| Crystal | Space group | Case | experiment | Theory | Remark | Result |
|---|---|---|---|---|---|---|
| CoFe | - | (110) slab, thickness ~10 Å, Pd replacing the outermost Fe atoms | - | GGA-PBEsol | - | average nearest-neighbour interatomic distance 2.381 Å; out-of-plane distance between the outermost atoms 8.401 Å; first-neighbor distance from a substitutional site to the film's host atoms 2.459 Å |
| CdHg5SSe5 | Pm, No. 6 | - | - | SevenNet-0+D3(BJ) (machine-learned potential) | - | volume 29 A^3/atom |
| 4Ha-niobium(IV) selenide | - | freestanding sheet, layer count 4 | - | PBE+D3(BJ) | - | average nearest-neighbour interatomic distance 2.592 Å; out-of-plane distance between the outermost atoms 21.95 Å; mean layer spacing 6.189 Å |
| CrSi | P63/mmc | (11-20) surface, 4.2 Å film | - | SevenNet-0 (machine-learned potential) | - | surface energy per unit area 0.8 J/m^2 |
| CGeSi2 | P-4m2, No. 115 | (100) slab, film thickness 12.2 Å | - | GGA-PBEsol | - | surface energy per unit area 0.7 J/m^2 |
| Li2AgAlN2 | Pmn21 | (100) surface, 8.0 Å film | - | HSE06@PBE | doubtful: the cells may differ in a second way, such as a distortion that only some of them made, so their differences needn't come from the stated change | calculated direct band gap 2.140 eV |
| NdN | Fm-3m | - | saturation moment per atom 1.55 μB (NaCl type, 0 K) | LDA | - | magnetization M 1.5 μB per atom |
| MgGeN2 (magnesium germanium nitride) | P3m1, No. 156 | - | - | r²SCAN+D3(BJ) | - | electron effective mass m* 0.17 mₑ |
| HfMoSe3Te | P3m1 | neutral Mo vacancy, 24-atom cell, from the pure elements | - | GGA-PBE | doubtful: it includes the strain energy of another functional's geometry | E_f 4.6 eV |
| In3GaO6 | R3 | P substituting for O (site 1 of 2), 8.33% P | - | GGA-PBEsol | - | calculated E_LUMO − E_HOMO 0.000 eV |
| Pt2SSeTe2 | P3m1, No. 156 | - | - | LDA | - | average DOS within approximately ±0.4 eV of the Fermi level 0.291 states/eV per atom |
| GeSe2Sn | P2_1/m, No. 11 | - | - | rev-vdW-DF2 | - | mean layer spacing 11.42 Å |